Relaxed structures from a DFT study of Ru(MeCp)2 adsorbed on Ru(0001) precovered with 10.1 H per nm²

They can include metastable forms and reference structures, such as a clean host or a free molecule. Learned potentials proposed many of the starting structures, and made any amorphous part.

A slab (H16Ru100), relaxed in rev-vdW-DF2 with the first 50 atoms held:
116
Lattice="13.5531 0 0 -6.7765 11.7373 0 0 0 27.5" pbc="T T F"
Ru 0 1.565 6
Ru 2.711 1.565 6
Ru 5.421 1.565 6
Ru 8.132 1.565 6
Ru 10.842 1.565 6
Ru -1.355 3.912 6
Ru 1.355 3.912 6
Ru 4.066 3.912 6
Ru 6.777 3.912 6
Ru 9.487 3.912 6
Ru -2.711 6.26 6
Ru 0 6.26 6
Ru 2.711 6.26 6
Ru 5.421 6.26 6
Ru 8.132 6.26 6
Ru -4.066 8.607 6
Ru -1.355 8.607 6
Ru 1.355 8.607 6
Ru 4.066 8.607 6
Ru 6.776 8.607 6
Ru -5.421 10.955 6
Ru -2.711 10.955 6
Ru 0 10.955 6
Ru 2.711 10.955 6
Ru 5.421 10.955 6
Ru 1.355 0.782 8.138
Ru 4.066 0.782 8.138
Ru 6.777 0.782 8.138
Ru 9.487 0.782 8.138
Ru 12.198 0.782 8.138
Ru 0 3.13 8.138
Ru 2.711 3.13 8.138
Ru 5.421 3.13 8.138
Ru 8.132 3.13 8.138
Ru 10.843 3.13 8.138
Ru -1.355 5.477 8.138
Ru 1.355 5.477 8.138
Ru 4.066 5.477 8.138
Ru 6.777 5.477 8.138
Ru 9.487 5.477 8.138
Ru -2.711 7.825 8.138
Ru 0 7.825 8.138
Ru 2.711 7.825 8.138
Ru 5.421 7.825 8.138
Ru 8.132 7.825 8.138
Ru -4.066 10.172 8.138
Ru -1.355 10.172 8.138
Ru 1.355 10.172 8.138
Ru 4.066 10.172 8.138
Ru 6.777 10.172 8.138
Ru 0.006 1.565 10.26
Ru 2.705 1.569 10.261
Ru 5.419 1.56 10.257
Ru 8.135 1.566 10.26
Ru 10.849 1.562 10.26
Ru -1.353 3.91 10.258
Ru 1.358 3.906 10.261
Ru 4.068 3.908 10.262
Ru 6.777 3.914 10.269
Ru 9.489 3.909 10.27
Ru -2.706 6.259 10.268
Ru 0.006 6.258 10.262
Ru 2.708 6.258 10.264
Ru 5.419 6.26 10.262
Ru 8.135 6.259 10.266
Ru -4.067 8.606 10.273
Ru -1.356 8.606 10.268
Ru 1.358 8.607 10.264
Ru 4.071 8.604 10.268
Ru 6.775 8.607 10.262
Ru -5.42 10.957 10.256
Ru -2.711 10.957 10.264
Ru 0.002 10.957 10.268
Ru 2.712 10.951 10.261
Ru 5.418 10.958 10.262
Ru 1.356 0.789 12.321
Ru 4.042 0.811 12.341
Ru 12.235 0.801 12.343
Ru 0.008 3.124 12.323
Ru 2.704 3.128 12.324
Ru 5.422 3.109 12.342
Ru 1.358 5.436 12.343
Ru 6.761 0.821 12.366
Ru 9.488 0.803 12.39
Ru 8.109 3.122 12.366
Ru 10.877 3.127 12.363
Ru -1.335 5.448 12.362
Ru 4.063 5.458 12.361
Ru 6.774 5.483 12.366
Ru 9.479 5.483 12.393
Ru -2.717 7.825 12.393
Ru 0 7.802 12.392
Ru 2.714 7.805 12.393
Ru 5.455 7.806 12.367
Ru 8.109 7.813 12.366
Ru -4.075 10.2 12.362
Ru -1.371 10.184 12.393
Ru 1.355 10.169 12.387
Ru 4.084 10.181 12.391
Ru 6.789 10.18 12.358
H 5.396 0.043 13.414
H 8.13 0.02 13.408
H 10.861 0.017 13.411
H 9.493 2.325 13.421
H -2.668 4.667 13.425
H 5.389 4.67 13.416
H 8.115 4.7 13.425
H -1.335 7.026 13.422
H 1.358 7.013 13.42
H 4.062 7.018 13.417
H 9.467 7.035 13.434
H -5.44 9.441 13.424
H -2.715 9.421 13.427
H -0.002 9.393 13.417
H 2.716 9.39 13.416
H 5.439 9.41 13.416
